According to HSE06 hybrid DFT, intact Si–Si bond close to the SiO<sub>2</sub>/Si(001) interface (0.2 Å into the amorphous SiO2 from interface 2, total charge 0, reaction: Si-Si + H2 → Si-H + H-Si) (remark: one path at one site in one model; a route with other bond changes is lower; not checked against measurements) has an energy of the transition state with respect to the neutral site plus free H<sub>2</sub> of 2.86 eV. At the PBE0-D3(BJ) level, the gas-phase reaction Mg(iPrCp)2 → Mg(iPrCp) + iPrCp shows a shortest Mg-C separation between the reactant's central atom and its leaving ligand of 2.314 Å, a max. Mg-C bond length, leaving ligand in reactant of 2.337 Å, a Σ(Wiberg-Mayer bond orders) to the leaving ligand of 0.31, a q<sub>Bader</sub>(leaving ligand) in the reactant of -0.85 e and a vertical electronic dissociation energy (unrelaxed fragments) of 354 kJ/mol. According to r2SCAN+rVV10, a C atom (bonded to 2 H, C and Zn, and to Al of the surface; C-C 1.54 Å, C-Zn 2.02 Å, C-surface Al 2.31 Å) of intact adsorbed ZnEt2 on bare α-Al<sub>2</sub>O<sub>3</sub> (0001) substrate (surface concentration Γ = 0.73 nm⁻²) (remark: at best metastable, as a reacted form is lower) has a shortest C-H bond distance of 1.10 Å, a length of the longest carbon–hydrogen bond of 1.12 Å and a height h above the top non-H atom of the adsorbate-free slab of 2.5 Å. According to r2SCAN ΔSCF on r2SCAN+rVV10 geometries, a surface Ga atom (bonded to 3 N, and to C of the adsorbate; 0.2 Å above the adsorbate-free surface's top heavy atom) beside reacted SiMe3(NMe2) (split into C4H12NSi (on Ga and N) and CH3 (on Ga)) on bare, unpassivated (10-10) GaN (surface concentration Γ = 1.01 nm⁻²) (remark: its lab check passed, but had no case like this; its calibration, in a metal, may not carry over; other products may be lower) has a BE(Ga 2p3/2) relative to E<sub>vac</sub> of the surface prior to adsorption (single-line experimental calibration) of 1121.95 eV.